| Crystal | Symmetry | Case | Functional | Remark | Result |
|---|---|---|---|---|---|
| an N vacancy near the interface of h-BN on monolayer MoS2 | - | 1.8 Å into the h-BN from interface 1 | TASK | one site in one model; shallow levels aren't counted; includes a wider rearrangement of the stack | energetically favored charge state across the whole bandgap of monolayer (ML) MoS2 1 e |
| oxygen vacancy with incorporated hydrogen near the interface between amorphous HfO2 and the amorphous SiO2 beneath it | - | 5.5 Å into the amorphous SiO2 from interface 1 | HSE06 | one site in one model; not checked against measurements | ΔE of the passivation reaction with H2 molecules as reference, E_F = midgap of a-HfO2 (ΔE < 0 exothermic) 0.38 eV |
| non-crystalline Ga-Zn oxide of metal composition Ga:Zn = 1:1 | - | Ga atom (bonded to 4 O; 3.85 Å from the defect) at interstitial H (charge -1; as a hydroxyl; nearest metals Zn at 2.2 Å, Ga at 2.5 Å, Zn at 2.5 Å, Zn at 2.7 Å and Ga at 3.0 Å) | r2SCAN | such values missed their lab check; a learned potential made the glass; metals trap two of the electrons | C_Q (e²qQ/h) of ⁷¹Ga -14.1 MHz; quadrupolar asymmetry 0.83 |
| orthorhombic Si2N2O | No. 36 | sinoite structure, axes c < b < a, in shear on (001) along [010], other stresses relaxed | r2SCAN | - | lowest phonon frequency at 21% shear strain (small-supercell wavevectors, translational modes excluded, negative if imaginary) 4.74 THz |
| rutile GeO2 | No. 136 | W-for-Ge substitution, charge +1, 1 unpaired electron, no free-carrier scattering, 1e20 defects/cm³ | PBEsol (partly with r2SCAN force constants) + T-matrix and Boltzmann transport | the same calculation in r2SCAN missed its lab check on dopants that give free carriers; the defect's scattering is probably a little low; leaves out scattering by the defect's spin or reorientation | κ_L (⊥ c, 300 K) 28.4 W/(m·K); lattice thermal conductivity along the c axis at room temperature 46.5 W/(m·K) |
| B-for-Si substitution at a Si dangling bond with three N back-bonds near the interface of Si3N4 on polar GaN surfaces | - | 5.1 Å into the amorphous Si3N4 from interface 2, the N face, (000-1), of GaN against Si3N4 | HISS | one site in one model; shallow levels aren't counted | stable charge state q for E_F anywhere in the GaN band gap 0.00 e |
| cubic Y2O3 | Ia-3 | Al on Y's site next to N on O's site, charge 0, spin 1/2, on the Y site with 6 O at a mean 2.28 Å, about C1 symmetry, nucleus: Y with 5 O at 2.23 to 2.34 Å and 1 N at 2.46 Å, 2.46 Å from the atom with the most spin | PBEsol on HSE06 geometries | - | atomic spin population (Voronoi partitioning) -0.004 electrons |
| step (CH3)2NNH2* → N(CH3)2* + NH2* on the (111) surface of iridium precovered with 1.9 (Cp) per nm² | - | 1.61 nm² cell | rev-vdW-DF2 | this method missed its lab check on clean surfaces' barriers; the layer has a lower arrangement that the search missed; the clean surface's cell may differ in width | transition-state energy relative to that on the clean surface, both referenced to the gas phase 0.53 eV |
| Ge impurity diffusion in bulk bcc-Mo | - | - | RPBE | the same calculation in r2SCAN missed its lab check | energy penalty for substitutional occupancy by Ge relative to its most stable state there 0.00 eV; relative energy of the substitutional Ge–vacancy pair on Mo sites, referenced to the most stable Ge state there 2.41 eV |
| uncovered (0001) face of ruthenium | - | band of the W-C stretch of C bonded to O and W (2 modes per cell) at the reacting site before the step W(CO)5* → W(CO)4* + CO* (earlier: W(CO)6 dissociates at its bond to CO), 1.0 nm² cell | PBEsol | such values missed their lab check in r2SCAN+rVV10 | intensity-weighted band centre (harmonic) 402 cm-1 |
| tetragonal (P42/nmc) Hf0.5Zr0.5O2 with La on 12.5% of the cation sites and F on 6.25% of the anion sites | - | stress-free, one quasi-random Hf14Zr14La4O60F4 cell | PBEsol | the same calculation in r2SCAN+rVV10 missed its lab check; the tetragonal cell is distorted, and is tetragonal only on average | mean static dielectric constant at fixed strain 31.2; lowest eigenvalue of the clamped static dielectric tensor 26.6; intermediate principal static dielectric constant (strain-clamped) 31.1; largest principal low-frequency dielectric constant, clamped (fixed strain) 35.8 |
| monoclinic ZrO2 | P21/c | C on O's site next to Si on Zr's site, in its lowest form at each charge | HSE06 | not checked against measurements | formation enthalpy change ΔH_f of the defect (q = +2, E_F = E_VBM) at -1.5% hydrostatic volumetric strain -43 meV; formation enthalpy change ΔH_f of the defect (q = +2, E_F = E_VBM) at +1.5% hydrostatic volumetric strain 16 meV; change in defect formation energy at -2% biaxial strain in the (001) plane for charge state +2, with the Fermi level at the VBM -75 meV; change in defect formation energy at +2% biaxial strain in the (001) plane for charge state +2, with the Fermi level at the VBM -142 meV; change in defect formation energy at -1% strain under uniaxial stress along [100], charge state +2, Fermi level at the VBM 51 meV; change in defect formation energy at +1% strain under uniaxial stress along [100], charge state +2, Fermi level at the VBM -54 meV |
| OH-terminated α-cristobalite SiO2(101) with 4.9 OH nm⁻² as single silanols | - | reaction O-H* + AlBr3 → O-AlBr2* + HBr (first ligand exchange), 1.63 nm² cell | transition-state theory on HSE06-D3(BJ)//r2SCAN+rVV10 | r2SCAN+rVV10 missed its lab check on barriers; a lower path may exist | base-10 log of the elementary-step rate constant, in s⁻¹, from the adsorbed initial state at 100 °C 3.4; base-10 log of the elementary-step rate constant, in s⁻¹, from the adsorbed initial state at 200 °C 5.2; base-10 log of the elementary-step rate constant, in s⁻¹, from the adsorbed initial state at 300 °C 6.4; base-10 log of the elementary-step rate constant, in s⁻¹, from the adsorbed initial state at 400 °C 7.2 |
| Janus monolayer of SnS-type SnSiSe2 with the SiSe half above and the SnSe half below | - | second-lowest form kept from a search in a 2×2 cell, on the polar form's lattice, space group P1 | r2SCAN+rVV10 | not checked against measurements; the gap closes away from the polar form, so it's sensitive to the k-mesh; only roughly relaxed, and may have returned to the polar or another known form | energy relative to the polar phase -50.00 meV per 4-atom cell |
| wurtzite GaN | No. 186 | complex of a Zn-for-Ga substitution and a F-for-N substitution, charge 0, spin 1/2, about C1 symmetry, nucleus: Ga with 4 N at 1.94 to 1.95 Å, 3.15 Å from the atom with the most spin | HSE06 | this charge is never the stable one | C_Q(⁶⁹Ga) 2.41 MHz; η_EFG 0.49; atomic spin population (Voronoi partitioning) 0.009 electrons; atomic s spin population ρ_s (PAW sphere) 0.004 electrons; spin-up minus spin-down p occupation in the atom's PAW sphere 0.004 electrons; N_d↑ − N_d↓ in the atom's PAW sphere 0.002 electrons |
| OH-terminated m-HfO2(001) (7.6 bridging OH nm⁻²) | - | surface Hf atom (bonded to 6 O, and to Cl of the adsorbate; 1.1 Å below the adsorbate-free surface's top heavy atom) beside intact adsorbed AlCl3, coverage 0.95 per nm² | HSE06 ΔSCF on r2SCAN+rVV10 geometries | its lab check passed, but had no case like this; its calibration, in a metal, may not carry over; at best metastable, as a reacted form is lower; less sure for a transition metal in a compound | Hf 4f7/2 core-level binding energy (CLBE, from the surface's pre-adsorption vacuum level, aligned to one measured peak) 21.84 eV |
| CHCHCCH* dissociation into C2H2* and CHC* on the Hf/N-terminated HfN(100) surface | - | - | rev-vdW-DF2 | this method missed its lab check | barrier height from the adsorbed reactant to the transition state 1.34 eV |
| bare TiN(100) | - | ordered monolayer of the carboxylic acid C8H8O2 (R-COOH → RCOO* + ½ H2, R = benzyl), 4.48 molecules per nm², 2 per cell | rev-vdW-DF2 | not checked against measurements | reaction energy per molecule relative to the uncoated surface and gas-phase molecules (negative = favorable) -2.64 eV; SAM formation energy per area vs the unfunctionalized surface and gas-phase precursor (favorable when negative) -11.8 eV/nm²; Φ_bare 3.19 eV |
| free-standing (101) slab of tetragonal (P42/nmc) Hf0.5Zr0.5O2 with 5 cation layers | - | indexed on a 3.6 × 3.6 × 5.2 Å cell, Hf and Zr in alternate planes, with 4 HF taken up on each face per 45 Å² cell | r2SCAN+rVV10 | not checked against measurements; it may have no barrier to the lower form; sensitive to the arrangement of H; only metastable | cation interlayer relaxation Δd_1,2 vs. bulk (counted from the higher-E_vac surface) 1.4 %; cation interlayer relaxation Δd_2,3 vs. bulk (counted from the higher-E_vac surface) 0.6 %; cation interlayer relaxation Δd_3,4 vs. bulk (counted from the higher-E_vac surface) 0.8 %; cation interlayer relaxation Δd_4,5 vs. bulk (counted from the higher-E_vac surface) 1.7 % |
| rutile (TiO2) | - | Mn-for-Ti substitution, charge 0, spin 3/2, about D2h symmetry, nucleus: O with 1 Mn at 1.90 Å and 2 Ti at 1.93 to 2.00 Å, 1.9 Å from the atom with the most spin, mean of 4 alike | HSE06 | - | isotropic ¹⁷O hyperfine constant A_iso 0.54 MHz; electron–nuclear dipolar coupling constant T for ¹⁷O (A∥ = A_iso + 2T) 3.40 MHz; oxygen-17 quadrupole coupling constant (QCC) -4.09 MHz; η_EFG 0.75; atomic spin population (Voronoi partitioning) 0.006 electrons; atomic s spin population ρ_s (PAW sphere) -0.001 electrons |
| amorphous In-Zn oxide (In:Zn = 1:5) | - | metal with a share of the trapped electrons at an O vacancy (charge 0) | r2SCAN | such values missed their lab check; a learned potential made the glass; some sites may ionize in a larger cell; some sites include a lasting rearrangement of the glass | ⁶⁷Zn QCC magnitude (C_Q), avg. of 29 sites where the metal is Zn 21.3 MHz; 29-site minimum of the magnitude of C_Q = eQV_zz/h for Zn-67 where the atom in question is Zn 9.3 MHz; ⁶⁷Zn C_Q magnitude (max of 29 Zn sites) 54.6 MHz; 1σ scatter of absolute ⁶⁷Zn C_Q values over 29 sites occupied by Zn 12.0 MHz; size of the quadrupole coupling C_Q of ⁶⁷Zn, mean over the 4 sites where it's bonded to 2 O 42.0 MHz; size of the quadrupole coupling C_Q of ⁶⁷Zn, mean over the 25 sites where it's bonded to 3 O 18.0 MHz |
| monoclinic Al7GaN8 | No. 8 | B-for-Ga substitution, an ordered alloy | HSE06 | - | ZPL (e⁻ capture at q = +1) 4.74 eV; reorganisation energy λ for electron capture by a centre of charge +1 1.42 eV; mean phonon energy of the q → q − 1 electron-capture transition with q = +1 60 meV; lower bound on the HR factor for electron capture at charge +1 23.8; classical electron capture barrier for charge state +1 1.95 eV; vertical emission energy for radiative electron capture by the +1 state 3.32 eV |
| orthorhombic Hf0.5Zr0.5O2 between W(001) electrodes with 6.0 more O per nm² | - | O atom (bonded to 2 Hf at 2.12 to 2.23 Å and 2 Zr at 2.20 to 2.33 Å; 3.2 Å from the defect's centre; 4.0 Å into the orthorhombic Hf0.5Zr0.5O2 from the electrode's outer plane that the polarization points towards) at interstitial O (1.9 Å into the orthorhombic Hf0.5Zr0.5O2 from the electrode's outer plane that the polarization points towards) in a stack | PBEsol ΔSCF on r2SCAN geometries | atoms' shifts narrowly missed their lab check; one small model of the interface; the stack has a lower, rebuilt form; includes a wider rearrangement of the stack | defect-induced shift in the O 1s binding energy of the same atom -0.49 eV; O 1s chemical shift due to initial-state effects, relative to the same atom in the defect-free system -0.43 eV; final-state relaxation contribution to the O 1s BE shift vs. the same atom with no defect -0.06 eV |
| the gas-phase reaction TiCpI3 → TiCpI2 + I | - | - | a collision-limit estimate on r2SCAN-D4//PBE0-D3(BJ) | not checked against measurements | log10(k∞,max/s⁻¹) at 200 °C -8.2; log10(k∞,max/s⁻¹) at 300 °C -3.8; log10(k∞,max/s⁻¹) at 400 °C -0.7 |
| gas-phase Ir(hfac)(CO) + HI oxidative addition yielding IrH(hfac)I(CO) | - | hfac: hexafluoroacetylacetonate | ωB97M-V//ωB97X-D3(BJ) | this method missed its lab check on transition metals' reaction enthalpies | reaction enthalpy ΔH_r (298 K) -232.0 kJ mol⁻¹; Gibbs free energy change for the reaction at 100 °C and 1 bar -176.0 kJ mol⁻¹; Gibbs free energy change for the reaction at 200 °C and 1 bar -160.3 kJ mol⁻¹; Gibbs free energy change for the reaction at 300 °C and 1 bar -144.7 kJ mol⁻¹; Gibbs free energy change for the reaction at 400 °C and 1 bar -129.2 kJ mol⁻¹ |
| ZnO(10-10) (wurtzite, clean surface) | - | Ge atom (in GeH3; bonded to 3 H, and to O of the surface) of reacted GeH4 (split into GeH3 (on O) and H (on Zn)), coverage 0.75 per nm² | r2SCAN on r2SCAN+rVV10 geometries | other products may be lower | ground-state partial charge on Ge from Bader analysis 1.58 e; Bader atomic charge q(Ge) in the core-hole final state, hole charge counted 1.63 e; increase in the adsorbate's Bader electron population with the core hole (an overestimate of the charge transfer) 0.38 |
| amorphous In-Ga oxide (In:Ga = 2:1) | - | Ga atom (neighbours O at 1.84, 1.86, 1.96 and 2.03 Å; H at 1.75 Å; nearest metal In at 2.97 Å; 1.75 Å from the defect) at an O vacancy holding one H (charge +1; as H on metal; the missing O was bonded to 2 In and 2 Ga; nearest metals Ga at 2.0 Å, In at 2.0 Å, In at 2.2 Å, Ga at 2.5 Å and Ga at 3.7 Å) | r2SCAN | not checked against measurements; a learned potential made the glass; without the cell's charged background, about 0.2 eV higher per unit of positive charge; with the core hole its sign may differ | ΔE_B(Ga 1s, initial state) with respect to the pristine-film Ga average 0.06 eV; initial-state chemical shift of the Ga 1s XPS binding energy from the same atom's defect-free value 0.27 eV |
| Al8SbAs7 | F-43m | interstitial Mn, an ordered alloy, in the growth that favours it most, with chemical potentials relative to the elements of -0.43 eV for Mn | r2SCAN with HSE06 band edges | a lower state may be missing; not checked against measurements | defect formation energy at the valence band maximum (q = +2) 0.04 eV; defect formation energy at the valence band maximum (q = +1) 1.16 eV; defect formation energy at the valence band maximum (q = 0) 2.77 eV; defect formation energy at the valence band maximum (q = -1) 4.80 eV; defect formation enthalpy with the Fermi energy at midgap 1.69 eV |
| initially bare Cu(110), then modified (added N: 5.6 per nm²) | - | recoil ejection of N from the surface, kick along the outward normal to the N atom, which has 4 N-Cu bonds to the surface and is outermost, 0.72 nm² cell at 0 K, one trajectory after a recoil of 5.747 eV | r2SCAN molecular dynamics | - | sphere-integrated magnetic moment on the N after 104.04 fs 1.90 Bohr magnetons |
| diamond cubic Si | Fd-3m | Cd on Si's site, net spin 1 μB at charge -1 and 0 μB at charge -2 | DD-r2SCAN | such values missed their lab check | Franck–Condon relaxation energy in charge state -1 after a vertical transition from charge state -2 0.11 eV; Huang–Rhys factor S for relaxation in charge state -1 from the geometry of charge state -2 5.1; effective phonon energy ħΩ in charge state -1, along the -1/-2 configuration coordinate 22 meV; Franck–Condon relaxation energy in charge state -2 after a vertical transition from charge state -1 0.13 eV; Huang–Rhys factor S for relaxation in charge state -2 from the geometry of charge state -1 5.6; effective phonon energy ħΩ in charge state -2, along the -1/-2 configuration coordinate 24 meV |
| lone S ad-atom on Au(111) | - | - | RPBE | the same calculation in r2SCAN+rVV10 missed its lab check on barriers | surface migration energy by the hopping mechanism, easiest direction 0.451 eV |
| AlN(0001) with a 3:4 ratio of adsorbed F to top-layer Al | - | surface F atom (bonded to Al; level with the adsorbate-free surface's top heavy atom; one of 5 alike) beside intact adsorbed WF6, coverage 1.00 per nm² | HSE06 ΔSCF on r2SCAN+rVV10 geometries | its lab check passed, but had no case like this; the slab has an unscreened polarization field; the slab's own field lowers the top's lines by roughly 0.55 eV against the substrate's; a bond of the surface opens | F 1s core-level binding energy (CLBE, from the surface's pre-adsorption vacuum level, aligned to one measured peak) 690.09 eV |